Computed values

formula, symmetry, system, functional, result
rhombohedral Cd4SnS4Se, R3m, -, vdW-DF-cx, density of states within about 0.4 eV of the Fermi level 0.095 states/eV per atom
mitrofanovite Pt3Te4, -, "rhenium at the platinum position (RePt) (next to 3 Pt and 3 Te), sublattice concentration 1/12", vdW-DF2, substitution energy 2.1 eV
(001) monoclinic sodium ruthenium lead oxide NaRuPb2O6 surface, P21/c, t_film = 16.1 Å, HSE06, work function 4.6 eV
triclinic In2Al4N3P3, P1, -, r²SCAN, lattice constant a 3.521 Å; lattice constant b 6.072 Å; lattice constant c 9.461 Å
hexagonal YScCTe, P63mc, -, r²SCAN, lattice constant a 3.733 Å; lattice constant c 13.53 Å; density 5.565 g/cm³; mean distance to the nearest neighbour 2.599 Å; shortest distance between two atoms 2.463 Å
tetragonal calcium copper silicide CaCu4Si3, P4/mmm, "neutral silicon vacancy (VSi) (5-fold site), 32-atom supercell", r²SCAN, mean outward shift of the defect site's first shell of neighbours 0.367 Å; largest shift of a host atom 0.450 Å
hexagonal Y3Cu2AgAl3 intermetallic, P-6, -, PET-MAD-S 1.6 (machine-learned potential), volume 20 Å³ per atom
Ti2W2C3, C2/m, "(001) surface, 15.4 Å film", HISS, density of states within about 0.2 eV of the Fermi level 0.273 states/eV per atom
Ti2PtAl3, P63/mmc, "(10-10) surface, 13.4 Å film", PBEsol, net magnetic moment 0.1 μB per atom
tetragonal Nb3W2Mo intermetallic, P4mm, "neutral tungsten vacancy (VW) (14-fold site), 24-atom supercell", HSE06, density of states within about 0.4 eV of the Fermi level 0.710 states/eV per atom
rhombohedral MgPt2Zn2Ga2 intermetallic, R-3m, "neutral interstitial hydrogen (H_i), 28-atom supercell", PBEsol, density of states within about 0.4 eV of the Fermi level 0.269 states/eV per atom
monoclinic tungsten rhenium sulfide W2ReS6, Cm, "ultrathin sheet, 2 monolayers", r2SCAN+D3(BJ), work function 4.0 eV